First-principles data

## CaMgSi2O6 in the amorphous state, reaction Si-O + HF → Si-F + H-O of one molecule with one Si-O bond, at one 1.62 Å bond picked for a low transition state, with the attacked Si bonded to 4 O, and the leaving O to 1 Si and 2 Mg at angles of 110° and 120° to the bond, at the transition state
r2SCAN+rVV10 results
remark: a learned potential made the glass; other bonds change too; the highest of 2 saddles; the attacked bond doesn't fully break
Bader effective charge of the Si being attacked: 3.23 e
QTAIM charge of the leaving O atom: -1.62 e
QTAIM charge of the molecule's F atom: -0.82 e
Bader charge on the transferred H atom: 0.78 e

## amorphous SiO2 with one OH group to six Si (modelled as Si36O75H6), reaction Si-OH + CH3OH → Si-OCH3 + H2O of one molecule with one Si-OH bond, at one 1.61 Å bond picked as typical, with the attacked Si bonded to 4 O, and the leaving O to 1 H and 1 Si at an angle of 127° to the bond, in the product
r2SCAN+rVV10 results
remark: the glass is a bond-switching model
Bader effective charge of the Si being attacked: 3.26 e
QTAIM charge of the molecule's O atom: -1.39 e

## amorphous Si40O40N18C10H14 cell representing SiOCN with 11 at.% H, reaction Si-O + H2S → Si-SH + H-O of one molecule with one Si-O bond, in the transition-state structure for one 1.63 Å bond of the attacked SiO4 unit, selected for a low-energy TS, the leaving O bridging 2 Si at an angle of 156°
r2SCAN+rVV10 results
remark: the glass is a bond-switching model
Bader effective charge of the Si being attacked: 3.15 e
QTAIM charge of the leaving O atom: -1.52 e
QTAIM charge of the molecule's S atom: -0.52 e
Bader charge on the transferred H atom: 0.54 e

## amorphous silicon oxyfluoride (SiOF) whose F atomic fraction is 7% (represented by Si36F8O68), reaction Si-O + HBr → Si-Br + H-O of one molecule with one Si-O bond, at one 1.62 Å bond picked for a low transition state, with the attacked Si bonded to 1 F and 3 O, and the leaving O to 2 Si at an angle of 133° to the bond, at the transition state
r2SCAN+rVV10 results
remark: the glass is a bond-switching model
Bader effective charge of the Si being attacked: 3.18 e
QTAIM charge of the leaving O atom: -1.54 e
QTAIM charge of the molecule's Br atom: -0.63 e
Bader charge on the transferred H atom: 0.65 e

## densified a-SiO2, reaction Si-O + NH3 → Si-NH2 + H-O of one molecule with one Si-O bond, post-reaction structure for a 1.62 Å scissile bond chosen as representative, where the attacked silicon had 4 O ligands and the leaving oxygen bound 2 Si at 125° to the bond
r2SCAN+rVV10 results
remark: the glass is a bond-switching model; other bonds change too
Bader effective charge of the Si being attacked: 3.23 e
QTAIM charge of the leaving O atom: -1.41 e
QTAIM charge of the molecule's N atom: -1.69 e
Bader charge on the transferred H atom: 0.62 e

## phosphosilicate glass with one P to eight Si (modelled as Si32P4O74), reaction Si-O + CH3OH → Si-OCH3 + H-O of one molecule with one Si-O bond, at one 1.63 Å bond picked for a low transition state, with the attacked Si bonded to 4 O, and the leaving O to 1 P and 1 Si at an angle of 155° to the bond, with the molecule beside it, before it reacts
r2SCAN+rVV10 results
remark: the glass is a bond-switching model
Bader effective charge of the Si being attacked: 3.27 e
QTAIM charge of the leaving O atom: -1.58 e
QTAIM charge of the molecule's O atom: -1.27 e
Bader charge on the transferred H atom: 0.66 e

## amorphous silicon oxycarbide with 9% C and no H (modelled as Si42C10O64), reaction Si-C + HBr → Si-Br + H-C of one molecule with one Si-C bond, at one 1.85 Å bond picked as typical, with the attacked Si bonded to 3 O and 1 C, and the leaving C to 4 Si at angles of 106°, 114° and 122° to the bond, before the molecule comes
r2SCAN+rVV10 results
remark: the glass is a bond-switching model
Bader effective charge of the Si being attacked: 3.14 e
QTAIM charge of the leaving C atom: -2.75 e

## HfSiO4 in the amorphous state, reaction Si-O + H2S → Si-SH + H-O of one molecule with one Si-O bond, reacted structure, one 1.65 Å bond chosen as representative, attacked Si (4 O), leaving O (1 Si, 2 Hf, at 95° and 127° to the bond)
r2SCAN+rVV10 results
remark: a learned potential made the glass; other bonds change too; the molecule splits at another bond first
Bader effective charge of the Si being attacked: 3.13 e
QTAIM charge of the leaving O atom: -1.32 e
QTAIM charge of the molecule's S atom: -0.78 e
Bader charge on the transferred H atom: 0.61 e

## amorphous hydrogenated silicon carbonitride (a-SiCN:H) containing 21 at.% hydrogen (Si46N32C26H28 model), reaction Si-N + H2 → Si-H + H-N of one molecule with one Si-N bond, at one 1.81 Å bond picked as typical, with the attacked Si bonded to 3 N and 1 C, and the leaving N to 3 Si at angles of 113° and 121° to the bond, in the product
r2SCAN+rVV10 results
remark: the glass is a bond-switching model; other bonds change too
Bader effective charge of the Si being attacked: 2.94 e
QTAIM charge of the leaving N atom: -1.96 e
net Bader charge on the reacting molecule's attacking H: -0.68 e
Bader charge on the transferred H atom: 0.43 e